Computed values

Al2 Mn1 S3 Se1 in P1 was studied in DFT (r2SCAN), where its antiferromagnetic transition temperature equals 9.5 K, its mean-field ordering temperature equals 14 K, its θ_CW equals -25 K, its magnon bandwidth equals 2.0 meV, its spin-wave velocity along the fastest direction equals 1.5 km/s and its slowest spin-wave velocity v_sw equals 0.41 km/s.
Within DFT (r2SCAN), Cu4 Hf2 Ni3 in C2/m is found to have an average volume of hafnium atoms by Bader partitioning of 13.4 Å3, an average volume of nickel atoms by Bader partitioning of 12.2 Å3 and an average volume of copper atoms by Bader partitioning of 13.4 Å3.
Within DFT (r2SCAN), Ca5 In1 Si2 in I4/mcm is found to have a single-crystal elastic constant C11 of 76.1 GPa, a single-crystal elastic constant C12 of 25.7 GPa, a single-crystal elastic constant C13 of 22.3 GPa, a single-crystal elastic constant C33 of 55.8 GPa, a single-crystal elastic constant C44 of 24.1 GPa and a single-crystal elastic constant C66 of 40.8 GPa.
Ge1 La2 Pt4 Sn3 in P4̄m2 was studied in DFT (r2SCAN), where its σ_abs/V for a small spherical nanoparticle in water at λ = 400–700 nm equals 22 μm²/μm³ and its σ_abs/V for a small spherical nanoparticle in water at λ = 700–1350 nm equals 6.7 μm²/μm³.
Within r2SCAN+rVV10, Ag5 Si2 Te7 in Cc is found to have a barycentre of the filled part of the Te 5p band referenced to the Fermi energy of -2.64 eV.
Within DFT (r2SCAN), Cl2 Yb1 in Pbca is found to have an electron mass parallel to the c-axis of 0.34 m_0, an electron effective mass along a of 0.38 m_0 and an electron mass parallel to the b-axis of 0.39 m_0.
Within r2SCAN+rVV10, K3 Pu3 S8 Te1 in R3̄m is found to have a modulus of the Pu atomic spin moment with SO coupling of 4.55 μ_B and a net spin magnetic moment including spin–orbit interaction of 14.55 μB per formula unit.
Within DFT (r2SCAN), Co1 La1 Ni1 Si2 in I4̄m2 is found to have a nearest-neighbour Co–Si distance of 2.33 Å, a nearest-neighbour Ni–Si distance of 2.33 Å and a nearest-neighbour La–Si distance of 3.17 Å.
Al1 B6 O18 Sr6 Y1 in R3̄ was studied in hybrid DFT (HSE06), where its computed E_g equals 6.82 eV.
In3 Mg1 Sn3 in R3̄ was studied in DFT (r2SCAN), where its E_form equals 0.07 eV per atom.
Within DFT (r2SCAN), In1 Ni2 Ti1 in P4/mmm is found to have a mean Bader effective charge Q_B of Ni of -0.80 e, a mean Bader effective charge Q_B of Ti of 1.42 e and a mean Bader effective charge Q_B of In of 0.17 e.
Within r2SCAN+rVV10, Ac2 Pa1 Rb3 S6 in C2/m is found to have a modulus of the Pa atomic spin moment with SO coupling of 1.05 μ_B.
Within DFT (r2SCAN), Cu1 Ga2 S1 Se3 in P1 is found to have a volume of 22.5 Å³/atom.
Within r2SCAN+rVV10, Bi1 Cs1 Na1 in P1̄ is found to have a nearest-neighbour Na–Bi distance of 3.13 Å and a nearest-neighbour Cs–Na distance of 3.52 Å.
Within DFT (r2SCAN), isokite (CaMg(PO₄)F) is found to have an electron mass parallel to the c-axis of 0.45 m_0, a conduction-band effective mass along the bc-plane normal of 0.55 m_0 and an electron mass parallel to the b-axis of 0.58 m_0.
Within DFT (r2SCAN), Mg3 Mo1 Pt12 in P4/mmm is found to have a density of states at the Fermi energy of 0.80 per eV per atom.
Within r2SCAN+rVV10 shifted to the HSE06 gap, B1 Cl12 Gd6 in R3̄ is found to have a computed absorption onset relative to the band gap of 0.20 eV, a direct absorption edge (α = 10 μm⁻¹) of 0.62 eV, an α_dir(589 nm) of 18 per μm and a maximum theoretical PV efficiency for a 0.5-micrometer-thick absorber (direct absorption only) of 5.0 %.
Within r2SCAN+U+rVV10, Br8 Fe2 K1 Pb1 in C2/m is found to have a volume of 34.1 Å³/atom.
Within DFT (r2SCAN), C3 S3 Sc2 Y4 in C2/c is found to have a m_e* of 0.31 m_0.
Within DFT (r2SCAN), Bi1 Mg1 O6 Ru1 in P3̄1c is found to have a 2p-projected electron count per O site in the occupied bands of 4.9 and an occupied O 2p band centre relative to the VBM of -3.05 eV.
Mo1 Nb2 Ti6 in P3̄m1 was studied in DFT (r2SCAN), where its magnetic moment on the niobium atom equals -0.21 μ_B and its magnetic moment on the molybdenum atom equals -0.40 μ_B.
F4 Nb1 in I4/mmm was studied in r2SCAN+rVV10, where its hole effective mass in the ab plane equals 3.7 m_0.
Within r2SCAN shifted to the HSE06 gap, Sn3B3O7F in Pna21 is found to have a RI at 589 nm (along a) of 1.86, a refractive index for 589 nm light polarised parallel to the b-axis of 1.88 and a refractive index for 589 nm light polarised parallel to the c-axis of 1.91.
Within r2SCAN+rVV10, La3 S8 Tl3 Zr1 in R3̄m is found to have a m_e* (∥ ab) of 0.63 m_0 and an electron mass parallel to the c-axis of 6.3 m_0.
Ag1 Ga1 Sr1 in P6₃/mmc was studied in DFT (r2SCAN), where its T_vis of a 10 nm film equals 51 %, its hyperbolic bandwidth equals 0.00 eV and its mean imaginary part of the interband dielectric function from 800 to 2500 nm equals 21.
Ce5B2N6 in C2/m was studied in DFT (r2SCAN), where its magnetic polarization J equals 0.25 T and its electron spin polarisation at ε_F equals 66 %.
Within r2SCAN+U, Mn2ZrGe4O12 in P4/nbm is found to have a modulus of rigidity (G) of 64.4 GPa, a Young's modulus of 168 GPa, a transverse contraction ratio of 0.30, a D_calc of 4.97 g/cm3, a bulk modulus of 142 GPa and a universal anisotropy index A^U of 0.05.
Ga8 Ni3 Sr3 in Immm was studied in DFT (r2SCAN), where its hyperbolic bandwidth equals 0.00 eV and its mean imaginary part of the interband dielectric function from 800 to 2500 nm equals 35.
Al1 F1 O3 Te1 in P2₁/c was studied in hybrid DFT (HSE06), where its computed E_g equals 5.48 eV.
Within DFT (r2SCAN), Co6 Fe1 Ga3 in P2₁/m is found to have a Fe-site V_zz of 1.53 ×10²¹ V/m² and an asymmetry parameter η of the Fe EFG tensor of 0.13.
Rh6 Sn1 Tc1 in P4/mmm was studied in DFT (r2SCAN), where its interband contribution to ε_2 at 3 eV equals 19 and its interband contribution to ε_2 at 5 eV equals 6.1.
Te2 V1 in P6̄m2 was studied in hybrid DFT (HSE06), where its computed E_g equals 0.22 eV.